gas-phase dissociative ionization e⁻ + SiMe3 → SiMe2⁺ + CH3 + 2 e⁻ by PBE0-D3(BJ)//ωB97X-D3(BJ) (remark: not checked against measurements) -> thermochemical threshold E_th(0 K) 10.40 eV
gas-phase EI fragmentation pathway SiF3(O2CH) + e⁻ → SiF2(O2CH) + F⁺ + 2e⁻ by r2SCAN-D4//ωB97X-D3(BJ) (remark: not checked against measurements) -> thermochemical threshold E_th(0 K) 24.19 eV
the gas-phase ion-pair formation e⁻ + SiH2(NsBu2) → SiH2⁻ + NsBu2⁺ (rearranged) + e⁻ by ωB97M-V//ωB97X-D3(BJ) (remark: not checked against measurements) -> thermochemical threshold E_th(0 K) 6.29 eV
electron-impact fragmentation of TaH2Cl gas into the cation TaH2⁺ and the atomic anion Cl⁻ by CCSD(T)//ωB97X-D3(BJ) (remark: not checked against measurements) -> thermochemical threshold E_th(0 K) 9.08 eV
reaction MgClI(g) + e⁻ → MgI(g) + Cl⁻(g) by r2SCAN-D4//ωB97X-D3(BJ) (remark: not checked against measurements) -> thermochemical threshold E_th(0 K) 1.08 eV
the gas-phase dissociative ionization e⁻ + Hguan → guan⁺ (rearranged) + H + 2 e⁻, parent molecule: N,N'-diisopropyl-N'',N''-dimethylguanidine, guan: the neutral radical of the N,N'-diisopropyl-2-dimethylamidoguanidinato ligand by r2SCAN-D4//ωB97X-D3(BJ) -> thermochemical threshold E_th(0 K) 9.44 eV
dissociative electron ionisation of an isolated C2HF3 molecule into CF2⁺, neutral CHF and 2 outgoing electrons, parent molecule: trifluoroethylene by CCSD(T)//ωB97X-D3(BJ) -> thermochemical threshold E_th(0 K) 15.93 eV
gas-phase dissociative attachment (e + IrH(PF3)4 → PF3 + IrH(PF3)3⁻) by PBE0-D3(BJ)//ωB97X-D3(BJ) (remark: not checked against measurements) -> thermochemical threshold E_th(0 K) -0.23 eV
gas-phase dissociative electron attachment e⁻ + SiMeI2 → SiMeI⁻ + I by B2GP-PLYP-D3(BJ)//ωB97X-D3(BJ) (remark: not checked against measurements) -> thermochemical threshold E_th(0 K) 0.85 eV
gas-phase ion-pair formation e⁻ + C5Me5 → C10H14⁺ (SMILES C=C1C(C)=C(C)C(C)=C1C) + H⁻ + e⁻, parent molecule: pentamethylcyclopentadienyl radical by PBE0-D3(BJ)//ωB97X-D3(BJ) (remark: not checked against measurements) -> thermochemical threshold E_th(0 K) 8.58 eV
gas-phase dissociative ionization e⁻ + AlH(vinyl) → Al(vinyl) + H⁺ + 2 e⁻ by CCSD(T)//ωB97X-D3(BJ) (remark: not checked against measurements) -> thermochemical threshold E_th(0 K) 15.53 eV
gas-phase dissociative ionization e⁻ + GeMe3F → GeMe2F⁺ + CH3 + 2 e⁻ by r2SCAN-D4//ωB97X-D3(BJ) (remark: not checked against measurements) -> thermochemical threshold E_th(0 K) 10.30 eV
reaction H2S2(g) + e⁻ → HSS(g) + H⁻(g), parent molecule: disulfane by CCSD(T)//ωB97X-D3(BJ) (remark: not checked against measurements) -> thermochemical threshold E_th(0 K) 2.38 eV
electron-impact fragmentation of SnH2Br gas into the cation SnHBr⁺ and the atomic anion H⁻ by PBE0-D3(BJ)//ωB97X-D3(BJ) (remark: not checked against measurements) -> thermochemical threshold E_th(0 K) 9.84 eV
reaction OsH2(g) + e⁻ → OsH(g) + H⁻(g) by CCSD(T)//ωB97X-D3(BJ) (remark: not checked against measurements) -> thermochemical threshold E_th(0 K) 2.05 eV
gas-phase dissociative electron attachment e⁻ + CH2=C=CH2 → CH2C≡CH⁻ + H, parent molecule: allene by B2GP-PLYP-D3(BJ)//ωB97X-D3(BJ) (remark: not checked against measurements) -> thermochemical threshold E_th(0 K) 2.90 eV
the gas-phase dissociative ionization e⁻ + ZnEt(OMe) → ZnEt⁺ + OCH3 + 2 e⁻ by CCSD(T)//ωB97X-D3(BJ) (remark: not checked against measurements) -> thermochemical threshold E_th(0 K) 10.79 eV
gas-phase negative ion formation via e⁻ + SiHI2 → SiI2⁻ + H by CCSD(T)//ωB97X-D3(BJ) (remark: not checked against measurements) -> thermochemical threshold E_th(0 K) 0.32 eV
the gas-phase dissociative ionization e⁻ + PCl2(OSiMe3) → PCl(OSiMe3) + Cl⁺ + 2 e⁻ by ωB97M-V//ωB97X-D3(BJ) (remark: not checked against measurements) -> thermochemical threshold E_th(0 K) 16.57 eV
the gas-phase dissociative electron attachment e⁻ + Mo(NtBu)2 → Mo(NtBu) + NtBu⁻ by ωB97M-V//ωB97X-D3(BJ) (remark: not checked against measurements; far from the other functionals; a ground state's spin is unsure) -> thermochemical threshold E_th(0 K) 4.27 eV
gas-phase DEA pathway from RhCl2(NH2) to the fragment anion NH2⁻ and its neutral counterpart RhCl2 by B2GP-PLYP-D3(BJ)//ωB97X-D3(BJ) (remark: not checked against measurements; a ground state's spin is unsure) -> thermochemical threshold E_th(0 K) 1.83 eV
gas-phase dissociative electron attachment e⁻ + ZrMeCl3 → ZrCl3 + CH3⁻ by B2GP-PLYP-D3(BJ)//ωB97X-D3(BJ) (remark: not checked against measurements) -> thermochemical threshold E_th(0 K) 3.04 eV
gas-phase ion-pair formation e⁻ + BH2Ph → BHPh⁺ + H⁻ + e⁻ by ωB97M-V//ωB97X-D3(BJ) (remark: not checked against measurements) -> thermochemical threshold E_th(0 K) 10.15 eV
the gas-phase dissociative ionization e⁻ + GeH(OH) → GeH + OH⁺ + 2 e⁻ by PBE0-D3(BJ)//ωB97X-D3(BJ) (remark: not checked against measurements) -> thermochemical threshold E_th(0 K) 17.12 eV